Calculated properties

HSE06 run on La3GaSi(010) surface (space group P21/m, no. 11), 7.3 Å thick (remark: doubtful: it includes the strain energy of another functional's geometry) finished: surface energy γ = 0.99 J m-2